{"formula": "Ti substituting for Mo at the (112)[1-10] symmetric tilt grain boundary in C11b MoSi2", "case": "1.22 solute atoms per nm²", "xc": "RPBE", "remark": "not checked against measurements", "E_seg at the most stable site vs. the same site type in bulk MoSi2 (negative if bound) [eV]": -0.85}